DFT results

Ba7Ta3O15 in P1 by r2SCAN -> net spin moment 0.04 μ_B/atom
monoclinic TlUBr6 in No. 9 by r²SCAN+rVV10 -> net spin moment 0.00 μ_B/atom
monoclinic Gd5Ru2O12 in No. 12 by r2SCAN -> net spin moment 0.00 μ_B/atom
rhombohedral Eu2PI in No. 166 by r²SCAN+rVV10 -> net spin moment 3.50 μ_B/atom